Computed values

BaCu2S2(001) covered by BeSe(110) was studied in r²SCAN+rVV10, where its work of separation equals 0.73 J/m^2, its smallest cross-interface atomic separation equals 2.06 angstrom and its interface dipole barrier equals -0.02 eV.

Sb2S3(100) covered by YF3(010) was studied in r²SCAN+rVV10, where its work of separation equals 0.29 J/m^2, its smallest cross-interface atomic separation equals 2.66 angstrom and its interface dipole barrier equals 0.49 eV.